* wurtzite-stannite Cu2HgSiS4, In on the Hg site, on 1 of 4 sublattice sites: SCAN calculated highest occupied to lowest unoccupied eigenvalue gap 0.000 eV
* LaAu2ZnGa2(11-20) surface (#164), 8.7 Å thin film: DFT (PBEsol) density of electronic states g(E) within roughly 0.2 eV on either side of the Fermi level 0.665 states/eV per atom
* BePbSb2 (#122): PET-OMAD-S (machine-learned potential) cell volume per atom 28.6 Å^3/atom
* Y2FeCo3(10-10) surface (#194), 4.4 Å thin film: HSE06 hybrid DFT (remark: doubtful: the cells may be in different spin or electronic states, so their differences needn't come from the stated change) density of electronic states g(E) within roughly 0.2 eV on either side of the Fermi level 0.200 states/eV per atom, spin polarization near E_F 50.36 %, highest spin moment of any atom 3.084 μ_B
* YRh2Pt (#12), Al on the Pt site (site 1 of 2), on 1 of 9 sublattice sites: HSE06 hybrid DFT substitutional energy -0.19 eV
* SrPtGe3(100) surface (#107), 9.0 Å thin film: r2SCAN meta-GGA avg. NN distance r_NN 2.642 Å, distance between the top and bottom atomic planes of the slab 7.074 Å, shortest nearest-neighbor distance 2.427 Å
* Y2RhZn6(11-20) surface (#164), 11.1 Å thin film: r2SCAN+SOC density of electronic states g(E) within roughly 0.2 eV on either side of the Fermi level 0.581 states/eV per atom
* La2ScAlO6 (#146), neutral antisite Al on the La sublattice (site 2 of 2), calculated in a cell of 30 atoms: evGW0@PBEsol calculated largest spacing between adjacent energy levels near the Fermi level 6.241 eV, calculated highest occupied to lowest unoccupied eigenvalue gap 6.241 eV
* LaScAgGa, (110) film, roughly 13 Å in thickness, outermost Ga sites occupied by Sn: MS-PBEl density of electronic states g(E) within roughly 0.2 eV on either side of the Fermi level 0.877 states/eV per atom
* Ba5Sb4(001) surface (#64), 4.5 Å thin film: DFT-LDA VBM depth below vacuum 2.27 eV
* ThCd2(11-20) surface (#191), 7.5 Å thin film: r2SCAN meta-GGA vacuum work function 3.96 eV
* Cr4Fe (#12): DFT (PBEsol) shortest nearest-neighbor distance 2.406 Å